{"formula": "WSeTe", "sg": "P-6m2, hexagonal", "case": "neutral antisite tungsten on the selenium sublattice, periodic cell with 24 atoms", "xc": "rev-vdW-DF2", "mean radial displacement of the defect's first coordination shell (positive outward) [Å]": -0.184, "maximum host-atom displacement Δr_max [Å]": 0.184}
{"formula": "Al2PtLi", "sg": "Fm-3m, cubic", "case": "neutral antisite aluminum on the lithium sublattice, periodic cell with 32 atoms", "xc": "r2SCAN", "mean radial displacement of the defect's first coordination shell (positive outward) [Å]": 0.062, "maximum host-atom displacement Δr_max [Å]": 0.062}
{"formula": "ordered IrIn1.25Ga0.75", "sg": "P-43m, cubic", "case": "neutral antisite gallium on the indium sublattice (site 3 of 3), periodic cell with 48 atoms", "xc": "r2SCAN", "mean radial displacement of the defect's first coordination shell (positive outward) [Å]": -0.143, "maximum host-atom displacement Δr_max [Å]": 0.143}
{"formula": "HfSSe", "sg": "P3m1, trigonal", "case": "neutral antisite sulfur on the selenium sublattice, +1% biaxial strain in the (0001) plane, 27-atom supercell", "xc": "PBE+D3(BJ)", "mean radial displacement of the defect's first coordination shell (positive outward) [Å]": -0.022, "maximum host-atom displacement Δr_max [Å]": 0.023}
{"formula": "NiCo3Si8", "sg": "I4/mmm, tetragonal", "case": "neutral missing cobalt atom (site 1 of 2), periodic cell with 24 atoms", "xc": "PBE", "mean radial displacement of the defect's first coordination shell (positive outward) [Å]": -0.058, "maximum host-atom displacement Δr_max [Å]": 0.090}
{"formula": "ordered Hf0.75Zr0.25N", "sg": "Pm-3m, cubic", "case": "neutral antisite hafnium on the zirconium sublattice, periodic cell with 32 atoms", "xc": "PBEsol", "mean radial displacement of the defect's first coordination shell (positive outward) [Å]": -0.030, "maximum host-atom displacement Δr_max [Å]": 0.030}
{"formula": "MnMg6LiO8", "sg": "P4/mmm, tetragonal", "case": "neutral missing oxygen atom (next to 2 Li and 4 Mg), periodic cell with 32 atoms", "xc": "PBEsol", "mean radial displacement of the defect's first coordination shell (positive outward) [Å]": 0.122, "maximum host-atom displacement Δr_max [Å]": 0.140}
{"formula": "antifluorite Be2B", "sg": "Fm-3m", "case": "neutral B vacancy, 48-atom cell", "xc": "PBE", "mean radial displacement of the defect's first coordination shell (positive outward) [Å]": 0.129, "maximum host-atom displacement Δr_max [Å]": 0.129}
{"formula": "D019 Ni3Zr", "case": "neutral antisite zirconium on the nickel sublattice, periodic cell with 24 atoms", "xc": "r2SCAN", "mean radial displacement of the defect's first coordination shell (positive outward) [Å]": 0.084, "maximum host-atom displacement Δr_max [Å]": 0.183}
{"formula": "NbTaLiNaO6", "sg": "C2, monoclinic", "case": "neutral missing oxygen atom (site 2 of 3), periodic cell with 30 atoms", "xc": "PBE", "mean radial displacement of the defect's first coordination shell (positive outward) [Å]": 0.045, "maximum host-atom displacement Δr_max [Å]": 0.208}
{"formula": "ordered Bi2S1.5Te1.5", "sg": "P-1, triclinic", "case": "neutral antisite sulfur on the tellurium sublattice (3-fold site), periodic cell with 30 atoms", "xc": "PBE+D3(BJ)", "mean radial displacement of the defect's first coordination shell (positive outward) [Å]": -0.075, "maximum host-atom displacement Δr_max [Å]": 0.136}
{"formula": "W2Ta2CN", "sg": "P2/m, monoclinic", "case": "neutral missing nitrogen atom, periodic cell with 24 atoms", "xc": "PBEsol", "mean radial displacement of the defect's first coordination shell (positive outward) [Å]": -0.019, "maximum host-atom displacement Δr_max [Å]": 0.045}
{"formula": "ordered Si0.5Ge0.25Sn0.25", "sg": "Pmm2, orthorhombic", "case": "neutral antisite tin on the silicon sublattice (next to 2 Si and 2 Sn), 32-atom supercell at +2% (001) epitaxial strain, {001} in tetragonal indexing", "xc": "LDA", "mean radial displacement of the defect's first coordination shell (positive outward) [Å]": 0.163, "maximum host-atom displacement Δr_max [Å]": 0.164}
{"formula": "ordered CdSe0.75Te0.25", "sg": "P3m1, trigonal", "case": "neutral missing tellurium atom, periodic cell with 32 atoms", "xc": "PBE", "mean radial displacement of the defect's first coordination shell (positive outward) [Å]": -0.267, "maximum host-atom displacement Δr_max [Å]": 0.711}
{"formula": "GaBNSb", "sg": "R3m, rhombohedral", "case": "neutral antisite antimony on the boron sublattice, periodic cell with 28 atoms", "xc": "rev-vdW-DF2", "mean radial displacement of the defect's first coordination shell (positive outward) [Å]": 2.095, "maximum host-atom displacement Δr_max [Å]": 2.095}
{"formula": "ordered Sn0.375Ge0.625", "sg": "P-43m, cubic", "case": "neutral antisite tin on the germanium sublattice (next to 1 Ge and 3 Sn), periodic cell with 32 atoms", "xc": "PBEsol", "mean radial displacement of the defect's first coordination shell (positive outward) [Å]": 0.126, "maximum host-atom displacement Δr_max [Å]": 0.127}